Calculated properties

| Formula | Space group | Theory | Result |
|---|---|---|---|
| Ag2 F6 K1 Y1 | R3, No. 146 | DFT (r2SCAN) | m_e* in the ab plane 0.59 m₀; electron effective mass m_e* along the c direction 0.61 m₀ |
| O6 Pu1 Rb1 W1 | Imma, No. 74 | DFT (r2SCAN) | m_e* along b 10 m₀; electron effective mass m_e* along the c direction 15 m₀; effective mass of electrons along the crystallographic a axis 20 m₀ |
| lanthanum gallate | Imma, No. 74 | DFT (r2SCAN) | effective mass of electrons along the crystallographic a axis 0.41 m₀; m_e* along b 0.44 m₀; electron effective mass m_e* along the c direction 0.52 m₀ |
| zirconium pyrophosphate | Pnnm, No. 58 | DFT (r2SCAN) | m_e* along b 0.85 m₀; electron effective mass m_e* along the c direction 0.90 m₀; effective mass of electrons along the crystallographic a axis 1.4 m₀ |
| SnF4 | I4/mmm | r²SCAN+rVV10 | m_e* in the ab plane 0.53 m₀; electron effective mass m_e* along the c direction 0.66 m₀ |
| C2 Li1 N4 Y1 | Pbcn, No. 60 | DFT (r2SCAN) | effective mass of electrons along the crystallographic a axis 1.4 m₀; m_e* along b 1.7 m₀; electron effective mass m_e* along the c direction 1.9 m₀ |
| strontium disulfate | P-1, No. 2 | DFT (r2SCAN) | electron effective mass m_e* at 15° to [110] 0.55 m₀; electron effective mass m_e* at 16° to [101] 0.70 m₀; electron effective mass m_e* at 23° to [1−1−1] 0.72 m₀ |
| As2 Cs1 Pa1 | R-3m, No. 166 | r²SCAN+rVV10 | m_e* in the ab plane 12 m₀; electron effective mass m_e* along the c direction 6.4 m₀ |
| aluminum monoxycarbide | P-4m2, No. 115 | DFT (r2SCAN) | m_e* in the ab plane 0.51 m₀; electron effective mass m_e* along the c direction 0.16 m₀ |
| F6 Mg1 Na1 Rh1 | P-31c, No. 163 | DFT (r2SCAN) | m_e* in the ab plane 20 m₀ |
| C26H22N4O4 | P-1 | r²SCAN+rVV10 | electron effective mass m_e* (10° off the b-axis) 1.1 m₀; effective electron mass at 17° to the a* axis 12 m₀ |
| Al2 Au2 S1 Se3 | C2, No. 5 | DFT (r2SCAN) | effective electron mass at 22° to the a* axis 0.29 m₀; electron effective mass m_e* at 19° to [10−1] 0.36 m₀; m_e* along b 0.63 m₀ |